When [WO2(C3H2O4)2]2- (solvent: water) (distorted octahedral, singlet, ligand bound by 4 carboxyl O; ligand, in any protonation state: malonate) is calculated with B3LYP-D4/C-PCM with no outer waters, the bond distance from tungsten to the nearest carboxyl oxygen of the ligand is 2.003 Å, the maximum W–O(carboxyl) bond distance is 2.159 Å and the d(W–O_oxo) is 1.741 Å.